{"compound": "Mo2Ti2N3", "space_group": "I4/mmm, no. 139", "method": "HSE", "remark": "doubtful: it includes the strain energy of another functional's geometry", "formation energy [eV per atom]": -1.11}
{"compound": "Mn4WNb5", "space_group": "P4/mmm, no. 123", "system": "(110) surface plane, 4.3 Å film", "method": "r²SCAN", "mean distance to the nearest neighbour [Å]": 2.422, "distance between the film's outermost nuclei [Å]": 2.359, "shortest distance between two atoms [Å]": 2.394}